Formula & Case & Method & Remark & Result \\
\hline
clean alpha-Al$_{2}$O$_{3}$ (1-102) & ordered monolayer of the phosphonic acid C8H19O3P (R-PO(OH)2 → RPO3H* + H*, R = octyl, H* on a surface anion), coverage 4.11 molecules nm⁻², 1 per surface cell & rev-vdW-DF2 & - & number of tail bonds in the gauche conformation 0 per cell; average number of molecule–surface bonds 2 per molecule; mean bond length between adsorbate O and surface Al 1.85 Å \\
pristine (100) face of MgO & ordered monolayer of the sulfonic acid C10H5F17O3S (R-SO3H → RSO3* + H*, R = 1H,1H,2H,2H-perfluorodecyl, H* on a surface anion), coverage 2.84 molecules nm⁻², 1 per surface cell & rev-vdW-DF2 & - & number of tail bonds in the gauche conformation 0 per cell; average number of molecule–surface bonds 2 per molecule; mean bond length between adsorbate O and surface Mg 2.12 Å \\
bare Mo$_{2}$N(001) in its β phase & ordered monolayer of the carboxylic acid C5H10O2 (R-COOH → RCOO* + ½ H2, R = butyl), coverage 5.54 molecules nm⁻², 1 per surface cell & rev-vdW-DF2 & r2SCAN+rVV10's magnetism here may be an artefact & number of tail bonds in the gauche conformation 0 per cell; average number of molecule–surface bonds 2 per molecule; mean bond length between adsorbate O and surface Mo 2.10 Å \\
bare monoclinic ZrO2(001) & ordered monolayer of the amine C4H11N (R-NH2 → RNH2*, R = butyl), 3.73 molecules per nm², 1 per cell & rev-vdW-DF2 & - & number of tail bonds in the gauche conformation 0 per cell; average number of molecule–surface bonds 1 per molecule; adsorbate nitrogen to surface zirconium bond length 2.40 Å \\
pristine (111) facet of Ag & ordered monolayer of the alkyne C6H10 (R-C≡CH → RCC* + ½ H2, R = butyl), coverage 5.56 molecules nm⁻², 2 per surface cell & rev-vdW-DF2 & - & number of tail bonds in the gauche conformation 0 per cell; average number of molecule–surface bonds 3 per molecule; mean bond length between adsorbate C and surface Ag 2.28 Å \\
pristine (110) face of NiAl & ordered monolayer of the phosphonic acid C12H24F3O3P (R-PO(OH)2 → RPO3H* + ½ H2, R = 12,12,12-trifluorododecyl), coverage 4.33 molecules nm⁻², 1 per surface cell & rev-vdW-DF2 & - & number of tail bonds in the gauche conformation 0 per cell; average number of molecule–surface bonds 2 per molecule; mean bond length between adsorbate O and surface Al 1.90 Å \\
pristine (100) facet of Cu & ordered monolayer of the phosphonic acid C11H26NO3P (R-PO(OH)2 → RPO3H* + ½ H2, R = 11-aminoundecyl), coverage 3.94 molecules nm⁻², 1 per surface cell & rev-vdW-DF2 & - & number of tail bonds in the gauche conformation 0 per cell; average number of molecule–surface bonds 3 per molecule; mean bond length between adsorbate O and surface Cu 2.12 Å \\
pristine (111) facet of Al & ordered monolayer of the alcohol C8H18O (R-OH → RO* + ½ H2, R = octyl), coverage 4.15 molecules nm⁻², 2 per surface cell & rev-vdW-DF2 & - & number of tail bonds in the gauche conformation 0 per cell; average number of molecule–surface bonds 2 per molecule; mean bond length between adsorbate O and surface Al 1.94 Å \\
pristine (111) facet of Pt & ordered monolayer of the carboxylic acid C12H25NO2 (R-COOH → RCOO* + ½ H2, R = 11-aminoundecyl), coverage 3.75 molecules nm⁻², 1 per surface cell & rev-vdW-DF2 & - & number of tail bonds in the gauche conformation 0 per cell; average number of molecule–surface bonds 2 per molecule; mean bond length between adsorbate O and surface Pt 2.12 Å \\
pristine (0001) facet of Ru & ordered monolayer of the thiol C6H5F9S (R-SH → RS* + ½ H2, R = 1H,1H,2H,2H-perfluorohexyl), coverage 2.27 molecules nm⁻², 1 per surface cell & rev-vdW-DF2 & - & number of tail bonds in the gauche conformation 0 per cell; average number of molecule–surface bonds 3 per molecule; mean bond length between adsorbate S and surface Ru 2.30 Å \\
pristine (0001) facet of Re & ordered monolayer of the carboxylic acid C13H26O2 (R-COOH → RCOO* + ½ H2, R = dodecyl), coverage 5.08 molecules nm⁻², 1 per surface cell & rev-vdW-DF2 & - & number of tail bonds in the gauche conformation 0 per cell; average number of molecule–surface bonds 2 per molecule; mean bond length between adsorbate O and surface Re 2.13 Å \\
Si(111), with one OH on each top Si atom & ordered monolayer of the aminosilane C14H16F17NSi (O-H* + R-SiMe2(NMe2) → O-SiMe2R* + HNMe2, R = 1H,1H,2H,2H-perfluorodecyl), coverage 2.61 molecules nm⁻², 1 per surface cell & rev-vdW-DF2 & - & number of tail bonds in the gauche conformation 0 per cell; average number of molecule–surface bonds 1 per molecule; adsorbate silicon to surface oxygen bond length 1.68 Å \\